{"compound": "KLi2F3", "space_group": "Immm", "system": "+0.8% biaxial strain in the (010) plane", "method": "DFT-r2SCAN", "lowest ω_opt(Γ) (< 0 if imaginary) [1/cm]": 130.5}
{"compound": "Zr2Sn3S10", "space_group": "P-3m1", "method": "rVV10", "lowest ω_opt(Γ) (< 0 if imaginary) [1/cm]": 15.97}
{"compound": "Y3SbBi2", "space_group": "P-3m1", "method": "MACE-MPA-0 (machine-learned potential)", "lowest ω_opt(Γ) (< 0 if imaginary) [1/cm]": 66.77}
{"compound": "AgHgSbO4", "space_group": "I-4", "method": "DFT-PBEsol", "lowest ω_opt(Γ) (< 0 if imaginary) [1/cm]": -40.42}
{"compound": "LaGa6Al", "space_group": "P4/mmm", "method": "DFT-PBEsol", "lowest ω_opt(Γ) (< 0 if imaginary) [1/cm]": 35.35, "ρab (phonon-limited, 300 K) [micro-ohm cm]": 14.73, "e-ph resistivity at room temperature (I ∥ c) [micro-ohm cm]": 71.82, "electron-phonon coupling constant λ": 0.711, "electron mean free path at room temperature [nm]": 6.092}
{"compound": "Zn2SnSiN4", "space_group": "I-4", "system": "-2% biaxial strain in the (001) plane", "method": "DFT-r2SCAN", "lowest ω_opt(Γ) (< 0 if imaginary) [1/cm]": 160.7, "average high-frequency dielectric constant": 5.657, "n_avg (long-wavelength limit, mean over directions)": 2.378}
{"compound": "Sr2Cu2HfSe5", "space_group": "C2/m", "method": "PET-MAD-S 1.6 (machine-learned potential)", "lowest ω_opt(Γ) (< 0 if imaginary) [1/cm]": 40.36}
{"compound": "Mg3O2Se", "space_group": "Immm", "method": "PBEsol+D3(BJ)", "lowest ω_opt(Γ) (< 0 if imaginary) [1/cm]": -189.7}